Computed values

Calculations on orthorhombic ordered Mg0.75Zn0.125Cd0.125Rh (space group Cmmm) (using the Mg6Pt8ZnCd cell parameters) with r2SCAN meta-GGA yield a density of states within about 0.4 eV of the Fermi energy of 0.851 states/eV per atom.

With DFT-LDA, we obtain for orthorhombic Cu2HgSnSSe3 (space group Amm2) a density of states within about 0.4 eV of the Fermi energy of 0.325 states/eV per atom.

Calculations on Pt2NiPdSe8 (space group P-1) (on the lattice of Pt2NiPdS8) with SG4 yield a density of states within about 0.4 eV of the Fermi energy of 0.414 states/eV per atom.

Calculations on tetragonal Ag2Cu2O3 (space group I41/amd) (pressure: 9 GPa) with r2SCAN meta-GGA (remark: doubtful) yield a density of states within about 0.4 eV of the Fermi energy of 0.133 states/eV per atom and a highest spin magnetic moment among all atomic sites of 0.608 μ_B.

Calculations on Ba3ScMn2O9 (space group P-3m1) with AM05 yield a density of states within about 0.4 eV of the Fermi energy of 0.536 states/eV per atom and a highest spin magnetic moment among all atomic sites of 2.145 μ_B.

With r2SCAN meta-GGA, we obtain for trigonal In2B4PSb5 (space group P3m1) (biaxial ε∥ = +1.5%, (0001) plane) a density of states within about 0.4 eV of the Fermi energy of 0.314 states/eV per atom.

Calculations on Gd2Ni8GaGe (space group Immm) with DFT (PBEsol) yield a density of states within about 0.4 eV of the Fermi energy of 0.650 states/eV per atom, a spin polarisation of the electronic states near the Fermi level of 1.69 % and a highest spin magnetic moment among all atomic sites of 6.952 μ_B.

With BEEF-vdW, we obtain for cubic AuGeSb (space group P213) (using the AuSnSb cell parameters) a density of states within about 0.4 eV of the Fermi energy of 0.563 states/eV per atom.

With r2SCAN+D3(BJ), we obtain for trigonal VWS3Se (space group P3m1) (pressure: 4 GPa) a density of states within about 0.4 eV of the Fermi energy of 0.187 states/eV per atom, a spin polarisation of the electronic states near the Fermi level of -49.58 % and a highest spin magnetic moment among all atomic sites of 0.885 μ_B.

Calculations on monoclinic Cd5Al2 (space group C2/c) (using the Ag5Al2 cell parameters) with r2SCAN meta-GGA yield a density of states within about 0.4 eV of the Fermi energy of 0.327 states/eV per atom.

Calculations on rhombohedral VNi3 (space group R-3m) (using the NbNi3 cell parameters) with DFT (PBEsol) (remark: doubtful: the average over energy may be far from the value at the Fermi level itself, and can even change the other way) yield a density of states within about 0.4 eV of the Fermi energy of 1.251 states/eV per atom.

With DFT (PBEsol), we obtain for orthorhombic Fe9Mo3Co2 (space group Amm2) a density of states within about 0.4 eV of the Fermi energy of 1.074 states/eV per atom, a spin polarisation of the electronic states near the Fermi level of -16.23 % and a highest spin magnetic moment among all atomic sites of 2.487 μ_B.